compound, symmetry, system, theory, remark, result
MgCdF₄, P4/mmm, -, DFT (PBEsol), -, mass density 5.082 g/cc; mean nearest-neighbour distance 2.205 angstrom; average distance between Cd and its 8 nearest neighbours 2.304 angstrom; average distance between Mg and its 8 nearest neighbours 2.186 angstrom
Al₅GaP₂As₄, Cm, -, r2SCAN meta-GGA, doubtful: it includes the strain energy of another functional's geometry, "E_mix (ref. Ga₃PAs₂ and Al₃PAs₂, both Imm2) 3.602 meV/atom"
GeBiSbTe4, R3m, "sheet, 2 layers", rev-vdW-DF2, -, hole effective mass (harmonic mean over directions) 0.289 m_e
InBAsBi, R3m, "(11-20) surface, 6.2 Å film", r2SCAN meta-GGA, -, work function Φ 4.7 eV
Na₄Li₂MnCl₈, I4/mmm, -, DFT (PBE), -, largest single-site spin moment (m_max) 4.374 μ_B
CuAu-type NaBi(110) surface, -, 9.6 Å thick, MACE-MPA-0 (machine-learned potential), -, surface formation energy 0.2 J m⁻²
γ-HMnO₂, -, -, DFT-LDA, -, largest single-site spin moment (m_max) 3.733 μ_B
WMoS4, Cm, "sheet, 1 layer", r2SCAN+D3(BJ), -, cleaving energy 0.4 J m⁻²
HfZr₃O₈, I4̄2m, "neutral Zr vacancy (V_{Zr}) (site 1 of 2), periodic cell with 24 atoms", DFT (PBEsol), -, average outward movement of the atoms coordinating the defect site 0.222 angstrom; largest atomic shift in the host crystal 0.295 angstrom
RuO2, P42/mnm, -, r2SCAN meta-GGA, -, N(E) within ~0.4 eV of E_F 0.601 states/eV per atom
tetragonal barium peroxide(001) surface, -, 3.5 Å thick, MS2, -, theoretical VBM–CBM gap 3.1 eV
Hf₂ZrC₃, P2/m, -, DFT (PBE), -, N(E) within ~0.4 eV of E_F 0.143 states/eV per atom